Calculated properties

| crystal | symmetry | case | functional | result | expt. |
|---|---|---|---|---|---|
| F3FeNa | Cmcm | - | r²SCAN+U | net magnetic moment μ 0.00 μB/atom | - |
| BCs2Pt2 | I4/mmm | - | r2SCAN | ΔEf 0.19 eV/atom | - |
| ErAu3 | Pm-3m | - | PBE | average volume per atom 20.3 Å^3/atom | - |
| Li2Ni3F8 | R-3m | - | r²SCAN+U | ΔEf -2.53 eV/atom | - |
| Mn2RbScTe4 | Fmm2 | - | r²SCAN+rVV10 | average volume per atom 45.0 Å^3/atom | - |
| 2H-WS2 | P63/mmc | gap: HSE06, wavelength: 589, thickness: 500 | r²SCAN+D4 with independent particles and HSE06's gap | IPA optical dielectric constant 10.78 | WS2 (3R, R3m): electronic permittivity = 19 (in the basal plane, 298 K, derived from reflectance at 0.83 um) |
| antiperovskite CMgNi3 | - | - | PBEsol | ρ_calc 6.57 g/cm3; DOS(EF) 1.07 per eV per atom | - |
| Fe2MgO6Pd | R3 | - | r²SCAN+U | ΔEf -1.62 eV/atom | - |
| HfMgP2 | R-3m | - | HSE06 | net magnetic moment μ 0.00 μB/atom | - |
| HgO2Tl2 | P21/c | - | r²SCAN+rVV10 | B0 28 GPa | - |
| GeSe2 | Fdd2 | - | HSEsol | theoretical VBM–CBM gap 2.50 eV | GeSe2 (amorphous): optical gap = 2.18 eV (298 K, Tauc gap) |
| CaCo2O4 | Pmmn | - | r²SCAN+U | ρ_calc 4.93 g/cm3; formation energy with respect to competing phases -36 meV atom⁻¹ | - |